Calculated properties

When Sn incorporated on the In sublattice in Al5Ga2InN8 (#156) (1 in 4) is calculated with r2SCAN+SOC, the calculated largest energy gap near the Fermi level is 1.822 eV and the calculated ε(lowest unoccupied) − ε(highest occupied) is 0.000 eV. We ran DFT-HSE06 on Ir incorporated on the Pd sublattice (site 1 of 3) in Ge2Ni2Pd4Si (#38) (1 in 16) and found that its density of electronic states g(E) within roughly 0.4 eV on either side of the Fermi level is 0.222 states/eV per atom. We ran DFT-HSE06 on Nb4Ru5Co (C2/m) and found that its density of electronic states g(E) within roughly 0.4 eV on either side of the Fermi level is 0.338 states/eV per atom. When the (101) surface of SrRh2Sn2 (I4/mmm) (4.1 Å film) is calculated with PBEsol+DMFT, the calculated band gap Eg is 0.00 eV. We ran DFT-r2SCAN on Ni3O8SbZn2 (#166) (remark: not the ground state) and found that its density of electronic states g(E) within roughly 0.4 eV on either side of the Fermi level is 0.191 states/eV per atom, its spin polarization P close to the Fermi level is 95.38 % and its maximum atom-resolved spin moment is 1.447 Bohr magnetons. When Co3Ni2Pt (#141) is calculated with PET-OMat-S (machine-learned potential) (remark: without LO-TO splitting), the maximum zone-center phonon frequency (no LO-TO splitting) is 259 cm^-1. When GaIrZr4 (#97) is calculated with DFT-HSE06, the density of electronic states g(E) within roughly 0.2 eV on either side of the Fermi level is 0.626 states/eV per atom. When LiO (Pnma) is calculated with rVV10 (remark: doubtful: it includes the strain energy of another functional's geometry), the ΔHf is -1.60 eV per atom. In the lab, Li2O2 (P63/mmc) shows a formation enthalpy of -634.3 kJ/mol (298.15 K). When AuBiNi3Sn2 (#1) is calculated with DFT-HSE06, the V/N is 17.8 Å³/atom. When the (110) surface of MgY2Sc (P4/mmm) (5.0 Å film) is calculated with DFT-HSE06 (remark: doubtful: it includes the strain energy of another functional's geometry), the surface energy per unit area is 0.93 J/m^2. We ran MS-B86bl on GaRu3 (#194) and found that its ΔHf is 0.07 eV per atom. We ran DFT-PBEsol on Ti substituting for Hf in HfMoFe4 (F-43m) (1 in 4) and found that its density of electronic states g(E) within roughly 0.4 eV on either side of the Fermi level is 1.402 states/eV per atom, its spin polarization P close to the Fermi level is -1.27 %, its total magnetization of the cell is 14.28 Bohr magnetons and its maximum atom-resolved spin moment is 1.252 Bohr magnetons. We ran DFT-r2SCAN on Cu6FeMnSc8 (#69) and found that its ρ_calc is 5.127 g/cm3, its average nearest-neighbour interatomic distance is 2.782 angstrom, its a-axis lattice constant is 6.488 angstrom, its cell parameter along the b axis is 9.226 angstrom, its lattice parameter c is 18.43 angstrom and its average distance from Fe to its 8 nearest neighbors is 2.805 angstrom. When the (100) surface of AlMg4Pd (#97) (6.7 Å film) is calculated with DFT-HSE06, the calculated band gap Eg is 0.00 eV. We ran r2SCAN+rVV10 on Re incorporated on the Hf sublattice in 1T-hafnium disulfide (#164) (1 in 9) and found that its substitutional energy is 4.89 eV. When a 2D form of Bi2GeSe4 (#166) (2 layers) is calculated with DFT (LDA), the calculated minimum vertical band gap is 0.322 eV.